Simulation summary

[HSE06 + SOC] tetragonal Cs2YbCl4 (space group I4/mmm), p-type transport (remark: The holes are so heavy that they may hop rather than move in bands, which the calculation assumes): S at carrier concentration 1e+18 cm⁻³ and T = 900 K = 875 uV/K, S at carrier concentration 1e+19 cm⁻³ and T = 900 K = 676 uV/K, S at carrier concentration 1e+20 cm⁻³ and T = 900 K = 478 uV/K, S at carrier concentration 1e+21 cm⁻³ and T = 900 K = 278 uV/K
[r²SCAN + SOC] monoclinic ZnGeAsP (space group Cc), free carriers (electrons): S at carrier concentration 1e+18 cm⁻³ and T = 900 K = -654 uV/K, S at carrier concentration 1e+19 cm⁻³ and T = 900 K = -461 uV/K, S at carrier concentration 1e+20 cm⁻³ and T = 900 K = -275 uV/K, S at carrier concentration 1e+21 cm⁻³ and T = 900 K = -126 uV/K
[HSE06 + SOC] HfBe5 (space group P6/mmm), holes: S at carrier concentration 1e+18 cm⁻³ and T = 900 K = 19 uV/K, S at carrier concentration 1e+19 cm⁻³ and T = 900 K = 19 uV/K, S at carrier concentration 1e+20 cm⁻³ and T = 900 K = 19 uV/K, S at carrier concentration 1e+21 cm⁻³ and T = 900 K = 21 uV/K
[r²SCAN + SOC] alpha-Zn3(PO4)2, free carriers (electrons): S at carrier concentration 1e+18 cm⁻³ and T = 900 K = -535 uV/K, S at carrier concentration 1e+19 cm⁻³ and T = 900 K = -339 uV/K, S at carrier concentration 1e+20 cm⁻³ and T = 900 K = -156 uV/K
[r²SCAN + SOC] SrCu2GeSe4 (space group Ama2), electrons (remark: The undoped crystal's own electrons and holes change the coefficient by 10 μV/K or more up to 10¹⁸ per cm³ at 900 K, and the second set's often at heavier doping and lower temperature too. Those values hang on the gap, and on giving electrons and holes the same relaxation time. r2SCAN usually makes a gap too narrow. HSE06 gives these bands a gap of 1.70 eV): S at carrier concentration 1e+18 cm⁻³ and T = 900 K = -448 uV/K, S at carrier concentration 1e+19 cm⁻³ and T = 900 K = -444 uV/K, S at carrier concentration 1e+20 cm⁻³ and T = 900 K = -254 uV/K, S at carrier concentration 1e+21 cm⁻³ and T = 900 K = -81 uV/K
[HSE06 + SOC] Sr3Sc4O9 (space group R3), holes (remark: The holes are so heavy that they may hop rather than move in bands, which the calculation assumes): S at carrier concentration 1e+18 cm⁻³ and T = 900 K = 882 uV/K, S at carrier concentration 1e+19 cm⁻³ and T = 900 K = 684 uV/K, S at carrier concentration 1e+20 cm⁻³ and T = 900 K = 486 uV/K, S at carrier concentration 1e+21 cm⁻³ and T = 900 K = 289 uV/K
[r²SCAN + SOC] cubic NaCaIrH6 (space group F-43m), free carriers (electrons): S at carrier concentration 1e+18 cm⁻³ and T = 900 K = -652 uV/K, S at carrier concentration 1e+19 cm⁻³ and T = 900 K = -454 uV/K, S at carrier concentration 1e+20 cm⁻³ and T = 900 K = -260 uV/K, S at carrier concentration 1e+21 cm⁻³ and T = 900 K = -97 uV/K
[r²SCAN + SOC] GaGeSb (space group P-3m1), electrons (remark: The undoped crystal's own electrons and holes change the coefficient by 10 μV/K or more up to 10²⁰ per cm³ at 300 K, up to 10²⁰ at 600 K and up to 10²⁰ at 900 K, and the second set's often at heavier doping and lower temperature too. Those values, of which some even have their sign reversed, hang on the overlap, and on giving electrons and holes the same relaxation time. r2SCAN can close a real gap. HSE06 gives these bands no gap): S at carrier concentration 1e+18 cm⁻³ and T = 900 K = -1 uV/K, S at carrier concentration 1e+19 cm⁻³ and T = 900 K = -4 uV/K, S at carrier concentration 1e+20 cm⁻³ and T = 900 K = -29 uV/K, S at carrier concentration 1e+21 cm⁻³ and T = 900 K = -61 uV/K